* loss of O⁻ from S(O)H on gas-phase electron attachment to leave neutral SH: PBE0-D3(BJ)//ωB97X-D3(BJ) (remark: not checked against measurements) thermochemical threshold at 0 K 2.88 eV
* gas-phase ion-pair formation e⁻ + ZnH(OiPr) → Zn(OiPr)⁺ + H⁻ + e⁻: PBE0-D3(BJ)//ωB97X-D3(BJ) (remark: not checked against measurements) thermochemical threshold at 0 K 10.74 eV
* the gas-phase dissociative ionization e⁻ + BCl2(NEt2) → BCl(NEt2) + Cl⁺ + 2 e⁻: B2GP-PLYP-D3(BJ)//ωB97X-D3(BJ) (remark: not checked against measurements) thermochemical threshold at 0 K 18.00 eV
* gas-phase dissociative ionization e⁻ + NbO(OMe) → Nb(OMe)⁺ + O + 2 e⁻: r²SCAN-D4//ωB97X-D3(BJ) (remark: not checked against measurements) thermochemical threshold at 0 K 13.74 eV
* gas-phase dissociative ionization e⁻ + SnH3(vinyl) → SnH3⁺ + C2H3 + 2 e⁻: r²SCAN-D4//ωB97X-D3(BJ) (remark: not checked against measurements) thermochemical threshold at 0 K 10.68 eV
* ionizing collision of an electron with a free CHF₂CN molecule producing CHFCN + F⁺ + 2e, parent molecule: difluoroacetonitrile: CCSD(T)//ωB97X-D3(BJ) thermochemical threshold at 0 K 21.90 eV
* ionizing collision of an electron with a free MnOBr₂ molecule producing MnBr₂ + O⁺ + 2e: ωB97M-V//ωB97X-D3(BJ) (remark: not checked against measurements; the double hybrid and the other functionals disagree) thermochemical threshold at 0 K 15.90 eV
* gas-phase dissociative ionization e⁻ + GaMePh → GaMe + Ph⁺ + 2 e⁻: ωB97M-V//ωB97X-D3(BJ) (remark: not checked against measurements) thermochemical threshold at 0 K 9.90 eV
* Ru(NH₂)₂⁺ + NH₂⁻ channel in the electron-impact ion-pair dissociation of gas-phase Ru(NH₂)₃: B2GP-PLYP-D3(BJ)//ωB97X-D3(BJ) (remark: not checked against measurements) thermochemical threshold at 0 K 9.90 eV
* gas-phase dissociative electron attachment e⁻ + RuMeCl3 → RuCl3 + CH3⁻: PBE0-D3(BJ)//ωB97X-D3(BJ) (remark: not checked against measurements; a ground state's spin is unsure) thermochemical threshold at 0 K 2.06 eV
* the gas-phase dissociative ionization e⁻ + SiMe2(SH) → SiMe(SH)⁺ + CH3 + 2 e⁻: PBE0-D3(BJ)//ωB97X-D3(BJ) (remark: not checked against measurements) thermochemical threshold at 0 K 10.41 eV
* loss of Br⁻ from VBr₂ on gas-phase electron attachment to leave neutral VBr: B2GP-PLYP-D3(BJ)//ωB97X-D3(BJ) (remark: not checked against measurements) thermochemical threshold at 0 K 0.91 eV
* gas-phase dissociative electron attachment e⁻ + GaMe(NHtBu) → Ga(NHtBu) + CH3⁻: PBE0-D3(BJ)//ωB97X-D3(BJ) (remark: not checked against measurements) thermochemical threshold at 0 K 1.23 eV
* gas-phase dissociative ionization e⁻ + P(tBu)Cl2 → P(tBu)Cl⁺ + Cl + 2 e⁻: CCSD(T)//ωB97X-D3(BJ) (remark: not checked against measurements) thermochemical threshold at 0 K 11.30 eV
* gas-phase ion-pair formation e⁻ + tBuCHO → CH3C(CH2)(CH3)CHO⁺ (rearranged) + H⁻ + e⁻, parent molecule: 2,2-dimethylpropanal: PBE0-D3(BJ)//ωB97X-D3(BJ) (remark: not checked against measurements) thermochemical threshold at 0 K 10.22 eV
* the gas-phase dissociative electron attachment e⁻ + Ir(O)H → IrH + O⁻: CCSD(T)//ωB97X-D3(BJ) (remark: not checked against measurements; some of this molecule's thresholds have a large triples correction) thermochemical threshold at 0 K 3.31 eV
* gas-phase dissociative ionization e⁻ + GaMe2(iPr) → GaMe(iPr) + CH3⁺ + 2 e⁻: PBE0-D3(BJ)//ωB97X-D3(BJ) (remark: not checked against measurements) thermochemical threshold at 0 K 13.08 eV
* GaCl₂⁻ + H₂O channel of dissociative attachment to GaCl₂(OH₂) in the gas phase: CCSD(T)//ωB97X-D3(BJ) (remark: not checked against measurements) thermochemical threshold at 0 K -2.52 eV
* electron-impact cracking of BHFCl gas to BHCl⁺ + F + 2e⁻: CCSD(T)//ωB97X-D3(BJ) (remark: not checked against measurements) thermochemical threshold at 0 K 14.75 eV
* the gas-phase dissociative electron attachment e⁻ + InBr3(CO) → InBr2(CO)⁻ + Br: ωB97M-V//ωB97X-D3(BJ) (remark: not checked against measurements) thermochemical threshold at 0 K -0.02 eV
* S⁻ formation from gaseous ReS₂ by electron-induced ion-pair dissociation, leaving ReS⁺: PBE0-D3(BJ)//ωB97X-D3(BJ) (remark: not checked against measurements) thermochemical threshold at 0 K 10.98 eV
* ionizing collision of an electron with a free TaF₃Cl molecule producing TaF₂Cl + F⁺ + 2e: CCSD(T)//ωB97X-D3(BJ) (remark: not checked against measurements) thermochemical threshold at 0 K 23.00 eV
* the gas-phase dissociative electron attachment e⁻ + HfOF → HfF⁻ + O: ωB97M-V//ωB97X-D3(BJ) (remark: not checked against measurements) thermochemical threshold at 0 K 7.06 eV
* gas-phase ion-pair formation e⁻ + Al(iPr) → Al⁺ + iPr⁻ + e⁻: r²SCAN-D4//ωB97X-D3(BJ) (remark: not checked against measurements) thermochemical threshold at 0 K 8.84 eV
* SbBr₂⁻ + NH₂ channel of dissociative attachment to SbBr₂(NH₂) in the gas phase: CCSD(T)//ωB97X-D3(BJ) (remark: not checked against measurements; a ground state's spin is unsure) thermochemical threshold at 0 K 0.82 eV
* F⁻ formation from gaseous IrFCl₃ by electron-induced ion-pair dissociation, leaving IrCl₃⁺: PBE0-D3(BJ)//ωB97X-D3(BJ) (remark: not checked against measurements; a ground state's spin is unsure) thermochemical threshold at 0 K 9.33 eV
* the gas-phase ion-pair formation e⁻ + Sn(NHMe)(NEtMe) → Sn(NEtMe)⁻ + NHMe⁺ (rearranged) + e⁻: B2GP-PLYP-D3(BJ)//ωB97X-D3(BJ) (remark: not checked against measurements) thermochemical threshold at 0 K 8.26 eV
* the gas-phase dissociative electron attachment e⁻ + Hacac → CH3C(OH)CHCO + CH3⁻, parent molecule: acetylacetone (enol): CCSD(T)//ωB97X-D3(BJ) (remark: not checked against measurements) thermochemical threshold at 0 K 3.72 eV
* gas-phase dissociative electron attachment e⁻ + tmeda → (CH3)2NCH2CH2⁻ + NMe2, parent molecule: tetramethylethylenediamine: ωB97M-V//ωB97X-D3(BJ) (remark: not checked against measurements) thermochemical threshold at 0 K 3.05 eV
* SiCl₃⁻ + OH channel of dissociative attachment to SiCl₃(OH) in the gas phase: r²SCAN-D4//ωB97X-D3(BJ) (remark: not checked against measurements) thermochemical threshold at 0 K 2.58 eV
* gas-phase dissociative electron attachment e⁻ + Si(allyl)H3 → SiH3⁻ + allyl: PBE0-D3(BJ)//ωB97X-D3(BJ) (remark: not checked against measurements) thermochemical threshold at 0 K 1.57 eV
* ionizing collision of an electron with a free MoO₂Cl(NH₂) molecule producing MoOCl(NH₂) + O⁺ + 2e: r²SCAN-D4//ωB97X-D3(BJ) (remark: not checked against measurements; a ground state's spin is unsure) thermochemical threshold at 0 K 20.45 eV